r²SCAN + Landauer transport predicts that P substitutionals on Ti sites at the (011) TB in C54 TiSi2 (solute loading 0.88 atoms nm⁻², a the shortest axis, c the longest) (remark: this method missed its lab check on pure metals' clean boundaries; may not be converged) has a specific resistance added to the clean boundary's of 0.316 fΩ m², a specific resistance of 1.14 fΩ m², a mean electron reflection probability of 41.2 % and a Landauer conductance per area of 0.3602 ×10¹⁵ S/m².
r²SCAN+rVV10//rev-vdW-DF2 predicts that solid W(C3H6N2)(CO)5 (C3H6N2 has SMILES [C-]1=[NH+]CCN1) (molecular solid, P-1, 2 f.u. per primitive cell) (remark: the same calculation in rev-vdW-DF2 missed its lab check on differences between like compounds) has a static sublimation energy (no vibrations) of 131.8 kJ/mol and a sublimation enthalpy at 298 K of 125.7 kJ/mol.